DFT results

Formula & Case & Theory & Remark & Result \\
\hline
reaction Ru(C6H6)(chd)* → Ru(chd)* + C6H6* on Ru(0001) precovered with 7.5 NH per nm² & 1.59 nm² cell, chd: 1,3-cyclohexadiene & harmonic transition-state theory on RPBE//rev-vdW-DF2 & the path may rise further; only an estimate, as no saddle converged; may be too fast, as any rise to the separated fragments isn't counted & log10 of the reaction probability per collision from the gas (300 °C, if the layer doesn't block it) -26.2 \\
clean (110) surface of tungsten & C atom (in C6H5S; bonded to H and 2 C, and to W of the surface; C-C 1.44 to 1.47 Å, C-surface W 2.20 Å; one of 2 alike) of reacted PhSH (split into C6H5S (on W) and H (on W)), adsorbate coverage of 0.88 per nm² & r2SCAN ΔSCF on r2SCAN+rVV10 geometries & not checked against measurements; other products may be lower & core-level C 1s binding-energy shift (relative to C bonded to H and 2 C in gaseous PhSH, 1.39 and 1.39 Å from its heavy neighbours, after adding the adsorbate-free surface's work function) -1.51 eV; initial-state part of the C 1s shift (relative to C bonded to H and 2 C in gaseous PhSH, 1.39 and 1.39 Å from its heavy neighbours, after adding the adsorbate-free surface's work function) 1.21 eV; final-state (screening) part of the C 1s shift (relative to C bonded to H and 2 C in gaseous PhSH, 1.39 and 1.39 Å from its heavy neighbours, after adding the adsorbate-free surface's work function) -2.72 eV \\
fcc silver & migration of the F interstitial, path: the lowest for long-range travel & RPBE & a doubtful electronic state & migration barrier 0.21 eV \\
a free-standing (11-20) film of 6 cation layers cut from α (corundum, R-3c) Al2O3 & indexed on a 4.8 × 4.8 × 13.0 Å cell, with 2 H2O taken up on each face per 36 Å² cell & r2SCAN+rVV10 & not checked against measurements & effective coordination number in cation layer 1 (counted from the surface, mean of both faces) 5.3; effective coordination number in cation layer 2 (counted from the surface, mean of both faces) 5.8; effective coordination number in cation layer 3 (counted from the surface, mean of both faces) 5.8 \\